Within HSE06, vanadium on the gallium site in zinc blende gallium arsenide (charge 0, spin 1, about Td symmetry, nucleus: As with 4 Ga at 2.45 to 2.46 Å, 6.18 Å from the atom with the most spin, mean of 12 alike) is found to have a ⁷⁵As NQCC of 1.47 MHz, an atomic spin population (Voronoi partitioning) of -0.003 electrons and a p-orbital spin population in the atom's PAW sphere of -0.002 electrons.